Fr2CoCl6 [Fm-3m]
functional: r²SCAN+U+rVV10
magnitude of the Co spin magnetic moment with spin-orbit coupling: 1.49 μB

Sr3CoTaO7 [#41]
functional: r²SCAN+U
magnitude of the Co spin magnetic moment with spin-orbit coupling: 2.85 μB

Ac2MgIrO6 [#14]
functional: r2SCAN
magnitude of the Ir spin magnetic moment with spin-orbit coupling: 0.12 μB
net spin moment with SOC: 0.23 μB per formula unit

ZnIrF6 [P-31c]
functional: r2SCAN
magnitude of the Ir spin magnetic moment with spin-orbit coupling: 0.06 μB

Cs2K2IrO6 [#12]
functional: r2SCAN
magnitude of the Ir spin magnetic moment with spin-orbit coupling: 0.22 μB

SrIrV2O8 [#164]
functional: r2SCAN
magnitude of the Ir spin magnetic moment with spin-orbit coupling: 0.12 μB

Ba3Mn2IrO9 [#166]
functional: r²SCAN+U
magnitude of the Ir spin magnetic moment with spin-orbit coupling: 0.19 μB

Ra2SrPuO6 [#14]
functional: r2SCAN
magnitude of the Pu spin magnetic moment with spin-orbit coupling: 0.01 μB